Calculated properties

G0W0@ωB97X-D3(BJ)//ωB97X-D3(BJ) gives gaseous CuCp(PMe3) (name: (cyclopentadienyl)(trimethylphosphine)copper) (remark: not checked against measurements) an IE of occupied level 19, numbered from the top with degenerate levels merged of 25.8 eV. G0W0@ωB97X-D3(BJ)//ωB97X-D3(BJ) gives gaseous SiCl2(NEtMe) (name: dichloro(ethylmethylamido)silicon) (remark: not checked against measurements) an IE of occupied level 19, numbered from the top with degenerate levels merged of 20.3 eV, an IE of occupied level 20, numbered from the top with degenerate levels merged of 22.3 eV, an IE of occupied level 21, numbered from the top with degenerate levels merged of 24.4 eV, an IE of occupied level 22, numbered from the top with degenerate levels merged of 25.0 eV, an IE of occupied level 23, numbered from the top with degenerate levels merged of 25.5 eV and an IE of occupied level 24, numbered from the top with degenerate levels merged of 28.4 eV. G0W0@ωB97X-D3(BJ)//ωB97X-D3(BJ) predicts that gaseous Cu(nacnac)(CO) (name: carbonyl(N,N'-dimethyl-2,4-pentanediiminato)copper) (remark: not checked against measurements) has an IE of occupied level 19, numbered from the top with degenerate levels merged of 16.0 eV, an IE of occupied level 20, numbered from the top with degenerate levels merged of 16.1 eV, an IE of occupied level 21, numbered from the top with degenerate levels merged of 16.2 eV, an IE of occupied level 22, numbered from the top with degenerate levels merged of 16.8 eV, an IE of occupied level 23, numbered from the top with degenerate levels merged of 18.1 eV and an IE of occupied level 24, numbered from the top with degenerate levels merged of 19.4 eV. G0W0@ωB97X-D3(BJ)//ωB97X-D3(BJ) predicts that gaseous WF5(NEtMe) (name: (ethylmethylamido)pentafluorotungsten) (remark: not checked against measurements) has an IE of occupied level 19, numbered from the top with degenerate levels merged of 17.9 eV, an IE of occupied level 20, numbered from the top with degenerate levels merged of 18.1 eV, an IE of occupied level 21, numbered from the top with degenerate levels merged of 20.6 eV, an IE of occupied level 22, numbered from the top with degenerate levels merged of 22.9 eV, an IE of occupied level 23, numbered from the top with degenerate levels merged of 25.0 eV and an IE of occupied level 24, numbered from the top with degenerate levels merged of 29.0 eV. G0W0@ωB97X-D3(BJ)//ωB97X-D3(BJ) gives gaseous Ir(Me-amd)2 (name: bis(N,N'-dimethylacetamidinato)iridium) (remark: not checked against measurements) an IE of occupied level 19, numbered from the top with degenerate levels merged of 13.6 eV, an IE of occupied level 20, numbered from the top with degenerate levels merged of 13.8 eV, an IE of occupied level 21, numbered from the top with degenerate levels merged of 14.3 eV, an IE of occupied level 22, numbered from the top with degenerate levels merged of 14.5 eV, an IE of occupied level 23, numbered from the top with degenerate levels merged of 15.2 eV and an IE of occupied level 24, numbered from the top with degenerate levels merged of 15.8 eV. G0W0@ωB97X-D3(BJ)//ωB97X-D3(BJ) predicts that gaseous CoCl2(NMe3) (name: dichloro(trimethylamine)cobalt) (remark: not checked against measurements) has an IE of occupied level 19, numbered from the top with degenerate levels merged of 14.2 eV, an IE of occupied level 20, numbered from the top with degenerate levels merged of 14.5 eV, an IE of occupied level 21, numbered from the top with degenerate levels merged of 14.8 eV, an IE of occupied level 22, numbered from the top with degenerate levels merged of 15.3 eV, an IE of occupied level 23, numbered from the top with degenerate levels merged of 15.3 eV and an IE of occupied level 24, numbered from the top with degenerate levels merged of 17.2 eV. G0W0@ωB97X-D3(BJ)//ωB97X-D3(BJ) gives gaseous As(NMe2)2 (name: bis(dimethylamido)arsenic) (remark: not checked against measurements) an IE of occupied level 19, numbered from the top with degenerate levels merged of 22.9 eV, an IE of occupied level 20, numbered from the top with degenerate levels merged of 27.5 eV and an IE of occupied level 21, numbered from the top with degenerate levels merged of 28.0 eV. G0W0@ωB97X-D3(BJ)//ωB97X-D3(BJ) predicts that gaseous Ru(cod)(CO) (name: carbonyl(1,5-cyclooctadiene)ruthenium) (remark: not checked against measurements) has an IE of occupied level 19, numbered from the top with degenerate levels merged of 18.0 eV, an IE of occupied level 20, numbered from the top with degenerate levels merged of 18.0 eV, an IE of occupied level 21, numbered from the top with degenerate levels merged of 19.4 eV, an IE of occupied level 22, numbered from the top with degenerate levels merged of 21.3 eV, an IE of occupied level 23, numbered from the top with degenerate levels merged of 21.9 eV and an IE of occupied level 24, numbered from the top with degenerate levels merged of 24.1 eV.